First-principles data

Q: What does vdW-DF-C09 give for a two-dimensional crystal of α-tin(II) oxide (space group P4/nmm) (1L nanosheet)?
A: The conduction band minimum below the vacuum level is 2.3 eV.
Measurements on SnO (P4/nmm) find an electron affinity of 3.8 eV (printed film about 4 nm thick, UPS).

Task: estimate the SevenNet-0 (machine-learned potential) result for a (0001)-oriented 4H-metallic silver surface (space group P63/mmc) (t_film = 16.7 Å).
Answer: surface energy σ 0.7 J m-2
In the lab, Ag (Fm-3m) shows a mean surface energy of 1.14 J/m² (crystal-vapor).

Q: What does PBE give for the (110) surface of RuCoSi4 (space group C2/m) (10.7 Å film)?
A: The average DOS within approximately ±0.2 eV of the Fermi level is 0.408 states/eV per atom.

Q: What does PBE give for NiCuSe2S2 (space group P2/m) (remark: doubtful: it includes the strain energy of another functional's geometry)?
A: The formation energy per atom is -0.1 eV atom⁻¹.